DFT results

Within r²SCAN, O solute atom at the [001] symmetric tilt Σ5 (210) grain boundary in face-centred cubic Cu (1 solute atom per 0.86 nm²) (remark: not checked against measurements) is found to have a free-surface segregation energy from an interstitial site in bulk Cu (negative if bound) (solute left where the cleavage finds it) of -2.09 eV.